First-principles data

At the r²SCAN+rVV10 level, Fd-3m PrPt2(110) on a Fm-3m Li3Sb(110) substrate, coincidence cell 2 (remark: this method failed a lab check: work of separation) shows a work of separation of 1.81 J m⁻². At the r²SCAN+rVV10 level, Fm-3m NaCl(110) on a P42/nmc Zn3P2(100) substrate, coincidence cell 3 shows a work of separation of 0.715 J m⁻², a shortest interfacial contact distance of 2.44 Å and an interfacial dipole energy of -1.62 eV. According to r²SCAN+rVV10, R-3m KNdS2(10-14) on a Fm-3m PbS(100) substrate has a work of separation of 0.881 J m⁻², a shortest interfacial contact distance of 2.87 Å and an interfacial dipole energy of -0.674 eV. According to r²SCAN+rVV10, Fm-3m Al(110) on a Pm-3m BaSnO3(110) substrate, coincidence cell 4 (remark: this method failed a lab check: work of separation) has a work of separation of 2.50 J m⁻². According to r²SCAN+rVV10, Fm-3m ZrC(100) on a Fm-3m CdO(100) substrate (remark: this method failed a lab check: work of separation) has a work of separation of 2.70 J m⁻². At the r²SCAN+rVV10 level, Pm-3m LaPd3(110) on a F-43m BAs(110) substrate (remark: this method failed a lab check: work of separation) shows a work of separation of 2.22 J m⁻². According to r²SCAN+rVV10, Fm-3m HoAs(100) on Pm-3m ScF3(110), fit 3 (remark: this method failed a lab check: work of separation) has a work of separation of 0.718 J m⁻². At the r²SCAN+rVV10 level, Fm-3m Co(100) on a P63mc AlN(10-10) substrate (remark: this method failed a lab check: work of separation) shows a work of separation of 2.39 J m⁻². At the r²SCAN+rVV10 level, Fm-3m ScSe(100) on a Fm-3m K2S(110) substrate, coincidence cell 2 (remark: this method failed a lab check: work of separation) shows a work of separation of 0.434 J m⁻². According to r²SCAN+rVV10, Im-3m Ta(100) on an I4/mmm WSi2(001) substrate has a work of separation of 5.21 J m⁻², a shortest interfacial contact distance of 2.69 Å and a contact potential difference Φ(Ta) − Φ(WSi2) of -0.345 eV. According to r²SCAN+rVV10, Fm-3m Al(111) on a Fm-3m BaF2(111) substrate, coincidence cell 2 (remark: this method failed a lab check: work of separation) has a work of separation of 0.475 J m⁻². At the r²SCAN+rVV10 level, Pa-3 CuS2(100) on Fm-3m NaCl(100) (remark: this method failed a lab check: work of separation) shows a work of separation of 0.355 J m⁻². At the r²SCAN+rVV10 level, P63/mmc Be(0001) on a Fd-3m MgAl2O4(111) substrate, coincidence cell 2 (remark: this method failed a lab check: work of separation) shows a work of separation of 2.29 J m⁻². According to r²SCAN+rVV10, Fm-3m PbF2(111) on a P63/mmc LaSeF(0001) substrate has a work of separation of 1.25 J m⁻², a shortest interfacial contact distance of 2.61 Å and an interfacial dipole energy of -1.75 eV. At the r²SCAN+rVV10 level, Pca21 HfO2(110) on a F-43m ZnSe(110) substrate shows a work of separation of 0.797 J m⁻², a shortest interfacial contact distance of 1.92 Å and an interfacial dipole energy of -0.837 eV. At the r²SCAN+rVV10 level, Fm-3m BaF2(111) on a P-3m1 Ge2Sb2Te5(0001) substrate shows a work of separation of 0.298 J m⁻², a shortest interfacial contact distance of 3.48 Å and an interfacial dipole energy of -0.214 eV. At the r²SCAN+rVV10 level, P21/c MoO2(10-1) on Cmcm Hf3AlN(001) shows a work of separation of 3.17 J m⁻², a shortest interfacial contact distance of 1.92 Å and a contact potential difference Φ(MoO2) − Φ(Hf3AlN) of 1.13 eV. At the r²SCAN+rVV10 level, Mo(110) in contact with TaN-terminated Ta2N(10−11) shows a work of separation of 3.71 J m⁻², a Wad (capped at 2γ_metal) of 3.71 J m⁻², an equilibrium wetting angle θeq of 84.2 degrees and an interfacial spacing d of 1.67 Å. At the r²SCAN+rVV10 level, Fm-3m LiF(100) on Pm-3m KZnF3(100) shows a work of separation of 1.09 J m⁻², a shortest interfacial contact distance of 2.05 Å and an interfacial dipole energy of -0.310 eV. According to r²SCAN+rVV10, I4/mmm OsAl2(001) on a Fm-3m SrSe(100) substrate has a work of separation of 0.801 J m⁻², a shortest interfacial contact distance of 2.77 Å and an interfacial dipole energy of 1.33 eV. According to r²SCAN+rVV10, P63mc CdSe(10-10) on a P63mc CdS(10-10) substrate has a work of separation of 0.987 J m⁻², a shortest interfacial contact distance of 2.53 Å and an interfacial dipole energy of 0.0742 eV. At the r²SCAN+rVV10 level, Pn-3m Ag2O(100) on a P4/nmm PrOI(001) substrate shows a work of separation of 0.528 J m⁻², a shortest interfacial contact distance of 2.79 Å and an interfacial dipole energy of 0.806 eV. At the r²SCAN+rVV10 level, Mo(110) in contact with MgWO4(−111) (remark: this method failed a lab check: a work of adhesion's change between two substrates) shows a work of separation of 1.76 J m⁻², a Wad (capped at 2γ_metal) of 1.76 J m⁻² and an equilibrium wetting angle θeq of 118 degrees. At the r²SCAN+rVV10 level, C2/m Ga2O3(100) on a C2/c Li3TaO4(001) substrate shows a work of separation of 1.84 J m⁻², a shortest interfacial contact distance of 1.94 Å and an interfacial dipole energy of 0.554 eV. According to r²SCAN+rVV10, P-3m1 Ta2C(01-11) on Pm-3m BaSnO3(100) (remark: this method failed a lab check: work of separation) has a work of separation of 2.78 J m⁻². At the r²SCAN+rVV10 level, Fm-3m SrCl2(110) on a Fd-3m Ge(110) substrate shows a work of separation of 0.433 J m⁻², a shortest interfacial contact distance of 2.38 Å and an interfacial dipole energy of -0.961 eV. According to r²SCAN+rVV10, Fm-3m NaBr(110) on a R-3m NaErS2(10-14) substrate has a work of separation of 0.381 J m⁻², a shortest interfacial contact distance of 2.99 Å and an interfacial dipole energy of -0.321 eV. At the r²SCAN+rVV10 level, P4/mbm Mo3B2(100) on a Fm-3m Li2Te(110) substrate (remark: this method failed a lab check: work of separation) shows a work of separation of 1.41 J m⁻². At the r²SCAN+rVV10 level, P3121 Te(10-10) on a R-3m TlSbTe2(10-14) substrate shows a work of separation of 0.373 J m⁻², a shortest interfacial contact distance of 3.36 Å and an interfacial dipole energy of 0.139 eV. At the r²SCAN+rVV10 level, I41/amd ZrSiO4(110) on P4/nmm LaOBr(001) shows a work of separation of 0.186 J m⁻², a shortest interfacial contact distance of 3.10 Å and an interfacial dipole energy of 0.0712 eV. According to r²SCAN+rVV10, Fm-3m LaBi(100) on a Fm-3m Li2Te(110) substrate (remark: this method failed a lab check: work of separation) has a work of separation of 0.433 J m⁻². According to r²SCAN+rVV10, Pm-3m ScAl3(100) on Fm-3m NaBr(100) (remark: this method failed a lab check: work of separation) has a work of separation of 0.763 J m⁻².